rev-vdW-DF2 run on bare anatase TiO2(101), ordered monolayer of the carboxylic acid C3H6O2 (R-COOH → RCOO* + H*, R = ethyl, H* on a surface anion), 3.45 molecules per nm², 2 per cell (remark: this kind of calculation missed its lab check) finished: coating thickness t (highest atom of the surface before coating to highest atom of the monolayer, H ignored) = 3.4 angstrom